Formula  Symmetry  Theory  Voigt–Reuss–Hill shear modulus [GPa]  E_Hill [GPa]
SSeSn  P2/m  vdW-DF-cx  22.82  57.33